crystal  case  method  remark  ¹⁷O C_Q [MHz]  electric field gradient asymmetry parameter
a-InGaZnO (In:Ga:Zn = 3:1:2)  O atom (bonded to 2 In, 1 Ga and 1 Zn; to 1 In, 1 Ga and 1 Zn without the defect; 3.01 Å from the defect) at an O vacancy holding two H (charge 0; as two H on metals; the missing O was bonded to 1 In, 1 Ga and 2 Zn; nearest metals Zn at 1.9 Å, Ga at 1.9 Å, Zn at 2.2 Å, In at 2.8 Å and Ga at 3.4 Å)  r2SCAN  such values missed their lab check; a learned potential made the glass  4.50  0.44